[ωB97X-D3(BJ)] gaseous Si(SiH3)Cl⁻, doublet, anion of: chloro(silyl)silicon: Si–Si interatomic distance = 2.350 Å, center-to-ligand Si-Cl separation = 2.227 Å, Cl-Si-Si angle (at the central atom) = 92 degrees